When the aqueous conversion of [In(C6H6O7)(H2O)4]⁺ (capped trigonal prismatic, singlet, ligand bound by 1 alcohol OH and 2 carboxyl O, protonated at carboxyl O and coordinated alcohol O) to [In(C6H6O7)(H2O)6]⁺ (pentagonal bipyramidal, singlet, ligand bound by 1 carboxyl O, protonated at alcohol O and carboxyl O) (balanced by liquid water; ligand, in any protonation state: citrate) is calculated with ωB97M-V/SMD//B3LYP-D4 with 12 explicit outer waters and a learned potential's vibrations (remark: not checked against measurements; unsure by about 10 kJ/mol), the change in standard Gibbs free energy at 25 °C is 33.0 kJ/mol.

We ran ωB97M-V/SMD//B3LYP-D4 with no outer waters on the aqueous conversion of [In(C5H10NO2S)(H2O)4]²⁺ (pentagonal bipyramidal, singlet, ligand bound by 1 amine N, 1 carboxyl O and 1 thioether S) to [In(C5H11NO2S)(OH)(H2O)4]²⁺ (octahedral, singlet, ligand bound by 1 carboxyl O, protonated at amine N) (balanced by liquid water; ligand, in any protonation state: L-methioninate) (remark: not checked against measurements) and found that its change in standard Gibbs free energy at 25 °C is 8.3 kJ/mol.

We ran PBE0-D3(BJ)/SMD//B3LYP-D4 with no outer waters on the aqueous conversion of [Co(H3SiO4)2(H2O)4] (octahedral, quartet, ligand bound by 2 O, protonated at O ×6) to [Co(H3SiO4)2(H2O)2] (tetrahedral, quartet, ligand bound by 2 O, protonated at O ×6) (balanced by liquid water; ligand, in any protonation state: silicate) (remark: not checked against measurements) and found that its change in standard Gibbs free energy at 25 °C is -5.2 kJ/mol.

We ran LC-ωPBE-D3(BJ)/SMD//B3LYP-D4 with no outer waters on the aqueous conversion of [Co(C6H4NO2)(H2O)4]⁺ (octahedral, quartet, ligand bound by 1 carboxyl O and 1 ring N) to [Co(C6H4NO2)(H2O)3]⁺ (trigonal bipyramidal, quartet, ligand bound by 1 carboxyl O and 1 ring N) (balanced by liquid water; ligand, in any protonation state: picolinate) (remark: not checked against measurements) and found that its change in standard Gibbs free energy at 25 °C is 12.8 kJ/mol.

When the aqueous conversion of [Ca(H3SiO4)(H2O)6]⁺ (pentagonal bipyramidal, singlet, ligand bound by 1 O, protonated at O ×3) to [Ca(H3SiO4)(H2O)5]⁺ (octahedral, singlet, ligand bound by 1 O, protonated at O ×3) (balanced by liquid water; ligand, in any protonation state: silicate) is calculated with ωB97M-V/SMD//B3LYP-D4 with no outer waters (remark: not checked against measurements), the change in standard Gibbs free energy at 25 °C is -0.7 kJ/mol.

We ran r²SCAN-D4/SMD//B3LYP-D4 with no outer waters on the aqueous conversion of [Si(C4H4O5)(OH)3]⁻ (trigonal bipyramidal, singlet, ligand bound by 1 alcohol O and 1 carboxyl O, protonated at carboxyl O) to [Si(C4H3O5)(OH)2]⁻ (square pyramidal, singlet, ligand bound by 1 alcohol O and 2 carboxyl O) (balanced by liquid water; ligand, in any protonation state: L-malate) (remark: not checked against measurements) and found that its change in standard Gibbs free energy at 25 °C is 21.3 kJ/mol.

When the aqueous conversion of [CuI(H2O)4]⁺ (square pyramidal, doublet) to [CuI(H2O)3]⁺ (square planar, doublet) (H₂O(l) used to balance the equation) is calculated with r²SCAN-D4/SMD//B3LYP-D4 with no outer waters (remark: not checked against measurements), the change in standard Gibbs free energy at 25 °C is 17.1 kJ/mol.

We ran r²SCAN-D4/SMD//B3LYP-D4 with no outer waters on the aqueous conversion of [Y(HO2)2(H2O)5]⁺ (distorted tricapped trigonal prismatic, singlet, ligand bound by 2 O and 2 OH, protonated at coordinated O ×2) to [Y(HO2)2(H2O)4]⁺ (dodecahedral, singlet, ligand bound by 2 O and 2 OH, protonated at coordinated O ×2) (balanced by liquid water; ligand, in any protonation state: peroxide) (remark: not checked against measurements) and found that its change in standard Gibbs free energy at 25 °C is -10.3 kJ/mol.

We ran PBE0-D3(BJ)/SMD//B3LYP-D4 with no outer waters on the aqueous conversion of [Cu(C2H3O3)(H2O)4]⁺ (octahedral, doublet, ligand bound by 1 alcohol OH and 1 carboxyl O, protonated at coordinated alcohol O) to [Cu(C2H3O3)(H2O)3]⁺ (square pyramidal, doublet, ligand bound by 1 alcohol OH and 1 carboxyl O, protonated at coordinated alcohol O) (balanced by liquid water; ligand, in any protonation state: glycolate) (remark: not checked against measurements) and found that its change in standard Gibbs free energy at 25 °C is -3.0 kJ/mol.

We ran ωB97M-V/SMD//B3LYP-D4 with 12 explicit outer waters and a learned potential's vibrations on the aqueous conversion of [In(NCS)(H2O)5]²⁺ (octahedral, singlet, ligand bound by 1 N) to [In(NCS)(H2O)6]²⁺ (pentagonal bipyramidal, singlet, ligand bound by 1 N) (balanced by liquid water; ligand, in any protonation state: thiocyanate) (remark: not checked against measurements; unsure by about 10 kJ/mol) and found that its change in standard Gibbs free energy at 25 °C is 13.0 kJ/mol.

We ran ωB97M-V/SMD//B3LYP-D4 with no outer waters on the aqueous conversion of [Fe(OH)3(H2O)3] (distorted octahedral, sextet) to [Fe(OH)3(H2O)] (tetrahedral, sextet) (H₂O(l) used to balance the equation) (remark: not checked against measurements) and found that its change in standard Gibbs free energy at 25 °C is -15.1 kJ/mol.

We ran r²SCAN-D4/SMD//B3LYP-D4 with no outer waters on the aqueous conversion of [Cu(H3SiO4)(OH)(H2O)3] (square pyramidal, doublet, ligand bound by 1 O, protonated at O ×3) to [Cu(H2SiO4)(H2O)2] (square planar, doublet, ligand bound by 2 O, protonated at O ×2) (balanced by liquid water; ligand, in any protonation state: silicate) (remark: not checked against measurements) and found that its change in standard Gibbs free energy at 25 °C is 9.8 kJ/mol.

When the aqueous conversion of [Ca(OH)2(H2O)6] (distorted dodecahedral, singlet) to [Ca(OH)2(H2O)4] (octahedral, singlet) (balanced by liquid water) is calculated with ωB97M-V/SMD//B3LYP-D4 with no outer waters (remark: not checked against measurements), the change in standard Gibbs free energy at 25 °C is 1.6 kJ/mol.

We ran LC-ωPBE-D3(BJ)/SMD//B3LYP-D4 with no outer waters on the aqueous conversion of [CoF2(H2O)4] (octahedral, quartet) to [CoF2(H2O)2] (tetrahedral, quartet) (H₂O(l) used to balance the equation) (remark: not checked against measurements) and found that its change in standard Gibbs free energy at 25 °C is -8.4 kJ/mol.

When the aqueous conversion of [ZrF(OH)3(H2O)2] (distorted octahedral, singlet) to [ZrF(OH)3(H2O)3] (pentagonal bipyramidal, singlet) (H₂O(l) used to balance the equation) is calculated with PBE0-D3(BJ)/SMD//B3LYP-D4 with no outer waters (remark: not checked against measurements), the change in standard Gibbs free energy at 25 °C is 35.3 kJ/mol.

We ran r²SCAN-D4/SMD//B3LYP-D4 with no outer waters on the aqueous conversion of [Ag(C2H7NO)(H2O)]⁺ (distorted T-shaped, singlet, ligand bound by 1 alcohol OH and 1 amine N, protonated at coordinated alcohol O) to [Ag(C2H7NO)(H2O)2]⁺ (T-shaped, singlet, ligand bound by 1 amine N, protonated at alcohol O) (balanced by liquid water; ligand, in any protonation state: ethanolamine) (remark: not checked against measurements) and found that its change in standard Gibbs free energy at 25 °C is 6.0 kJ/mol.

When the aqueous conversion of [Ti(C6H4O2)(OH)3(H2O)]⁻ (distorted octahedral, singlet, ligand bound by 2 phenolic O) to [Ti(C6H4O2)(OH)3]⁻ (trigonal bipyramidal, singlet, ligand bound by 2 phenolic O) (balanced by liquid water; ligand, in any protonation state: catecholate) is calculated with r²SCAN-D4/SMD//B3LYP-D4 with no outer waters (remark: not checked against measurements), the change in standard Gibbs free energy at 25 °C is -4.0 kJ/mol.

We ran ωB97M-V/SMD//B3LYP-D4 with no outer waters on the aqueous conversion of [Hf(C2O4)2(H2O)4] (square antiprismatic, singlet, ligand bound by 4 carboxyl O) to [Hf(C2O4)2(H2O)3] (capped trigonal prismatic, singlet, ligand bound by 4 carboxyl O) (balanced by liquid water; ligand, in any protonation state: oxalate) (remark: not checked against measurements) and found that its change in standard Gibbs free energy at 25 °C is 8.0 kJ/mol.

We ran ωB97M-V/SMD//B3LYP-D4 with no outer waters on the aqueous conversion of [Cu(CO3)(H2O)2]⁻ (T-shaped, singlet, ligand bound by 1 O) to [Cu(HCO3)(OH)]⁻ (linear, singlet, ligand bound by 1 O, protonated at O) (balanced by liquid water; ligand, in any protonation state: carbonate) (remark: not checked against measurements) and found that its change in standard Gibbs free energy at 25 °C is -17.6 kJ/mol.

When the aqueous conversion of [B(C3H3O4)(OH)2(H2O)] (tetrahedral, singlet, ligand bound by 1 carboxyl O, protonated at carboxyl O) to [B(C3H2O4)(OH)] (trigonal planar, singlet, ligand bound by 2 carboxyl O) (balanced by liquid water; ligand, in any protonation state: malonate) is calculated with PBE0-D3(BJ)/SMD//B3LYP-D4 with no outer waters (remark: not checked against measurements), the change in standard Gibbs free energy at 25 °C is -10.3 kJ/mol.

We ran LC-ωPBE-D3(BJ)/SMD//B3LYP-D4 with no outer waters on the aqueous conversion of [Y(NH3)(OH)(H2O)6]²⁺ (dodecahedral, singlet) to [Y(NH3)(OH)(H2O)5]²⁺ (capped octahedral, singlet) (H₂O(l) used to balance the equation) (remark: not checked against measurements) and found that its change in standard Gibbs free energy at 25 °C is -6.6 kJ/mol.

When the aqueous conversion of [Ni(NH3)2(OH)(H2O)3]⁺ (octahedral, triplet) to [Ni(NH3)2(OH)(H2O)2]⁺ (square pyramidal, triplet) (H₂O(l) used to balance the equation) is calculated with ωB97M-V/SMD//B3LYP-D4 with no outer waters (remark: not checked against measurements), the change in standard Gibbs free energy at 25 °C is 5.5 kJ/mol.

When the aqueous conversion of [In(CHN4)(H2O)5]²⁺ (octahedral, singlet, ligand bound by 1 ring N) to [In(CHN4)(H2O)6]²⁺ (pentagonal bipyramidal, singlet, ligand bound by 1 ring N) (balanced by liquid water; ligand, in any protonation state: tetrazolate) is calculated with r²SCAN-D4/SMD//B3LYP-D4 with no outer waters (remark: not checked against measurements), the change in standard Gibbs free energy at 25 °C is 7.8 kJ/mol.

We ran LC-ωPBE-D3(BJ)/SMD//B3LYP-D4 with no outer waters on the aqueous conversion of [FeF2(H2O)4] (octahedral, quintet) to [FeF2(H2O)2] (tetrahedral, quintet) (H₂O(l) used to balance the equation) (remark: not checked against measurements) and found that its change in standard Gibbs free energy at 25 °C is -0.7 kJ/mol.